Simulation summary

Cu2GaAlOSe3 in P1; evGW0@r2SCAN; theoretical E_g 0.95 eV
In2AlGaSbAs3 in Cm; SCAN+rVV10; cell volume per atom 26.7 Å³ per atom
B2NP in Pmc21; GFN1-xTB (tight binding); bulk modulus B 238 GPa
CdGa2Te2Se2 in C2; DFT (PBEsol); cell volume per atom 28.4 Å³ per atom